{"compound": "wurtzite GaN", "system": "F(N) center, q = +2, n_def = 1 × 10²⁰ cm⁻³, no scattering by free carriers", "method": "HSE06 (partly with r²SCAN force constants) + T-matrix and Boltzmann transport", "remark": "the same calculation in r2SCAN missed its lab check on dopants that give free carriers", "average mass-only phonon-defect scattering rate at 1 THz [ns⁻¹]": 0.00021, "average mass-only phonon-defect scattering rate at 1.5 THz [ns⁻¹]": 0.0011, "average mass-only phonon-defect scattering rate at 2 THz [ns⁻¹]": 0.0033, "average mass-only phonon-defect scattering rate at 3 THz [ns⁻¹]": 0.017, "average mass-only phonon-defect scattering rate at 4 THz [ns⁻¹]": 0.063, "average mass-only phonon-defect scattering rate at 6 THz [ns⁻¹]": 0.10}
{"compound": "zinc-blende SiC", "system": "Cr(Si) center, q = +2, n_def = 1 × 10²⁰ cm⁻³, no scattering by free carriers", "method": "PBEsol (partly with r²SCAN force constants) + T-matrix and Boltzmann transport", "remark": "the same calculation in r2SCAN missed its lab check on dopants that give free carriers; from a small supercell, whose images affect the defect strongly", "average mass-only phonon-defect scattering rate at 2 THz [ns⁻¹]": 0.059, "average mass-only phonon-defect scattering rate at 3 THz [ns⁻¹]": 0.36, "average mass-only phonon-defect scattering rate at 4 THz [ns⁻¹]": 1.5, "average mass-only phonon-defect scattering rate at 6 THz [ns⁻¹]": 19, "average mass-only phonon-defect scattering rate at 8 THz [ns⁻¹]": 71, "average mass-only phonon-defect scattering rate at 12 THz [ns⁻¹]": 33}
{"compound": "C", "space_group": "Fd-3m", "system": "H on C's site, charge +1, H relaxed off the site, no free-carrier scattering, 1e20 defects/cm³", "method": "r²SCAN + T-matrix and Boltzmann transport", "remark": "this method missed its lab check on dopants that give free carriers", "average mass-only phonon-defect scattering rate at 4 THz [ns⁻¹]": 0.034, "average mass-only phonon-defect scattering rate at 6 THz [ns⁻¹]": 0.17, "average mass-only phonon-defect scattering rate at 8 THz [ns⁻¹]": 0.51, "average mass-only phonon-defect scattering rate at 12 THz [ns⁻¹]": 2.4, "average mass-only phonon-defect scattering rate at 16 THz [ns⁻¹]": 8.1, "average mass-only phonon-defect scattering rate at 24 THz [ns⁻¹]": 37}
{"compound": "diamond-cubic Ge", "space_group": "#227", "system": "In(Ge) center, q = -1, n_def = 1 × 10²⁰ cm⁻³, no scattering by free carriers", "method": "PBEsol (partly with r²SCAN force constants) + T-matrix and Boltzmann transport", "remark": "the same calculation in r2SCAN missed its lab check on dopants that give free carriers; the host's gap nearly or wholly closes in this functional", "average mass-only phonon-defect scattering rate at 0.5 THz [ns⁻¹]": 0.0049, "average mass-only phonon-defect scattering rate at 1 THz [ns⁻¹]": 0.10, "average mass-only phonon-defect scattering rate at 1.5 THz [ns⁻¹]": 1.3, "average mass-only phonon-defect scattering rate at 2 THz [ns⁻¹]": 9.6, "average mass-only phonon-defect scattering rate at 3 THz [ns⁻¹]": 6.6, "average mass-only phonon-defect scattering rate at 4 THz [ns⁻¹]": 2.5}